formula  symmetry  system  functional  transverse strain ε_[2$\bar{1}$$\bar{1}$0] under an applied tensile strain of 1% [%]  transverse strain ε_[2$\bar{1}$$\bar{1}$0] under an applied tensile strain of 2.5% [%]  transverse strain ε_[2$\bar{1}$$\bar{1}$0] under an applied tensile strain of 5% [%]  transverse strain ε_[2$\bar{1}$$\bar{1}$0] under an applied tensile strain of 7.5% [%]  transverse strain ε_[2$\bar{1}$$\bar{1}$0] under an applied tensile strain of 10% [%]  transverse strain ε_[2$\bar{1}$$\bar{1}$0] under an applied tensile strain of 12.5% [%]
AlN (aluminum nitride)  P6$_{3}$mc, hexagonal  wurtzite, [0001] tension under constant 2 GPa hydrostatic tensile stress, other stress components relaxed, stress and strain relative to the hydrostatic state  r²SCAN  -0.2  -0.4  -0.7  -1.0  -1.1  -1.2